{"compound": "monoclinic F2 O1 V1", "space_group": "Cc", "method": "HSE06", "remark": "without scattering by spins", "300 K lattice thermal conductivity (LTC) along a from the Peierls–Boltzmann equation using HSE06 [W/mK]": 6.52, "phononic thermal conductivity κph parallel to the crystallographic b axis at 300 K from the BTE at the HSE06 level [W/mK]": 5.05, "lattice part of the thermal conductivity parallel to c at 300 K (Boltzmann transport theory, HSE06 hybrid DFT) [W/mK]": 6.83, "average isotopically pure lattice thermal conductivity at 300 K (BTE, HSE06) [W/mK]": 6.38, "maximum directional lattice thermal conductivity κ_lat at T = 300 K (BTE with HSE06 force constants) [W/mK]": 7.70}